DFT results

vacancy-ordered double perovskite Br6Rb2Sn by PBE0@PBE → computed bandgap 3.05 eV